{"compound": "monoclinic K₈ZnHgP₂As₂", "space_group": "Pm", "method": "PBEsol", "ΔE_mix vs. R3m K₄HgPAs and R3m K₄ZnPAs [meV/atom]": 1.226}